α-cristobalite SiO₂(101) with a single-silanol density of 4.9 nm⁻², band of the Hf-O stretch of O bonded to C and Hf (mixed with the bend of OH bonded to Hf and Si; one mode per cell) at the reacting site after the step O-HfCl3* + MeOH → O-HfCl2(OMe)* + HCl (earlier: HfCl4 binds at O-H and loses Cl as HCl), simulation cell of 1.6 nm² | r2SCAN+rVV10 (remark: the product may have lower forms; less sure, as it couples to atoms that were held) | band composition (share of the assigned motion) 60 %
reaction Si2H6* → 2 SiH3* on Si-terminated tetragonal WSi2(112) precovered with 14.5 Si per nm², A = 1.24 nm² | harmonic transition-state theory on optB88-vdW//rev-vdW-DF2 (remark: the same calculation in rev-vdW-DF2 missed its lab check on clean surfaces' barriers; the surface itself rearranges; the layer rearranges into a lower form than its reference; an adsorbed state may be short-lived; the search may have missed a lower arrangement of the layer) | base-10 logarithm of the forward reaction rate constant in s⁻¹ at 200 °C -1.2 | base-10 logarithm of the forward reaction rate constant in s⁻¹ at 300 °C 1.0 | base-10 logarithm of the forward reaction rate constant in s⁻¹ at 400 °C 2.5
bare, unpassivated amorphous Al₂O₃, surface Al atom (bonded to 5 O; 2.4 Å below the adsorbate-free surface's top heavy atom) beside intact adsorbed AlCl3, areal coverage of 0.90 per square nanometer | HSE06 ΔSCF on r2SCAN+rVV10 geometries (remark: its lab check passed, but had no case like this; one small patch, and a learned potential made the glass; partly dissociated, with a bond stretched by over 18%; a bond of the surface opens) | ΔEB(Al 2p3/2) relative to the substrate line 0.47 eV
CH3CH2OH adsorbed on Mo(110) precovered with 1.1 PhMe per nm², 1.75 nm² cell | RPBE//rev-vdW-DF2 (remark: the same calculation in rev-vdW-DF2 missed its lab check on clean surfaces) | adsorbate binding energy (negative = attractive) -0.09 eV
a-InGaZnO₄, reaction Zn-O + CH3OH → Zn-OCH3 + H-O of one molecule with one Zn-O bond, at a representative 1.95 Å Zn–O bond, attacked Zn coordinated by 4 O, leaving O by 2 Zn and 2 In at 93°, 93° and 127° to the bond | PBE0-D3(BJ) on r2SCAN+rVV10 geometries (remark: a learned potential made the glass) | theoretical supercell bandgap at the Γ point prior to insertion of the molecule 3.34 eV
monoclinic ZrO₂ (P2₁/c), Nᵢ, M_tot = 1 μ_B at q = 0, M_tot = 0 μ_B at q = -1, metastable state at q = 0 | HSE06 (remark: one charge is never the lowest (negative U); the host also self-traps holes; such energies were too low in their lab check) | classical (Franck-Condon) emission energy for radiative hole capture at charge -1 0.98 eV | vertical photoionisation energy for hole release from charge state 0 4.02 eV
clean Ni(111) single-crystal surface, ordered monolayer of the thiol C10H5F17S (R-SH → RS* + ½ H2, R = 1H,1H,2H,2H-perfluorodecyl) | BEEF-vdW on rev-vdW-DF2 geometries (remark: this kind of calculation missed its lab check) | energetically most favorable coverage on a per-molecule basis (out of 2.4, 2.75 and 3.21) 2.75 molecules/nm²
reaction Al(C2H5)2(MeCp)* → Al(C2H5)2* + (MeCp)* on Al-terminated D023-ZrAl3(110) | RPBE//rev-vdW-DF2 (remark: a reactant or product has no intact minimum) | saddle-point energy with respect to the gaseous reactant 0.42 eV
otherwise adsorbate-free AlN(101̄0) surface, reaction Al(CH3)3(g) + NH2* → NH(Al(CH3)2)* + CH4(g) (exchange with a surface group; the two bonds swap partners) at a surface Al atom, next to an H-covered N atom, in-plane cell area 1.23 nm² | ωB97M-V//r2SCAN+rVV10 (remark: not checked against measurements) | Ea from the adsorbed state 1.89 eV | transition-state energy relative to the separated reactants -0.47 eV | reverse barrier from the adsorbed products 2.51 eV
ordered In₀.₇₅Al₀.₂₅As (P4̄3m), Arᵢ, ordered alloy | r2SCAN+rVV10 with HSE06 band edges (remark: the carriers may be the host's own; a lower state may be missing) | zero-phonon line energy E_ZPL for capture of a hole by the defect with charge +1 0.59 eV | lattice relaxation energy for hole capture by the +1 charge state 0.70 eV | classical activation barrier to radiationless hole capture at a centre of charge +1 0.00 eV
Al₃Pd₂ (P3̄m1), isolated [21̄1̄0] wire in vacuum, 0.76 nm in diameter,, wire stoichiometry Al₇Pd₅, 12 atoms in the 1D unit cell | RPBE on rescaled r2SCAN geometries (remark: not checked against measurements; partly reconstructed from the ideal cut) | formation energy per atom relative to the bulk compound at 0 K (chemical potential of excess atoms taken from palladium metal) 0.763 eV atom⁻¹ | nominal-area surface energy γ (0 K, excess atoms at the chemical potential of bulk Pd metal) 1.42 J/m2
Ta₂C (P3̄m1), Sn diffusing by the vacancy mechanism, replacing tantalum, with a tantalum-site vacancy as its partner | RPBE on r2SCAN geometries (remark: not checked against measurements) | binding energy of the solute–vacancy pair (positive values mean binding) 1.38 eV
Ru(0001) with a (2×2) O adlayer at quarter-monolayer coverage in hcp hollows, band of the bend of CH bonded to two C and Ru (mixed with the C-C stretch of CH bonded to two C and Ru; the highest in wavenumber of 7 such; 2 modes per cell) at the reacting site after the step RuCp2 → Ru(C5H5)* + C5H5*, simulation cell of 1.0 nm² | r2SCAN+rVV10 (remark: the product may have lower forms) | band composition (share of the assigned motion) 61 %
amorphous 1:4:1 indium-gallium-zinc oxide, In atom (neighbours O at 2.02, 2.06, 2.07 and 2.08 Å; nearest metal Ga at 3.32 Å), no defects, quench #6 | r2SCAN (remark: not checked against measurements; a learned potential made the glass) | initial-state In 1s binding energy relative to the average for indium in the defect-free film 0.20 eV
baddeleyite-type HfO₂, Al_Hf-W_Hf complex, most stable geometry for each charge state | DD-r2SCAN (remark: not checked against measurements) | lowest eigenvalue of the elastic dipole tensor in charge state +1, with the Fermi level at the VBM (positive for lattice expansion) -20.8 eV | intermediate principal double-force moment of the defect (elastic dipole, positive = expansive), charge +1, Fermi level at the top of the valence band -17.3 eV | largest principal value of the elastic dipole tensor in charge state +1 with the Fermi level at the VBM (positive for lattice expansion) -6.5 eV
MeOH adsorbed on bare Si(111), with adatoms and rest atoms (2×2), undissociated, 0.65 molecules/nm² | ωB97M-V//r2SCAN+rVV10 (remark: the same calculation in r2SCAN+rVV10 missed its lab check) | electronic adsorption energy ΔE_ads, exothermic negative -0.73 eV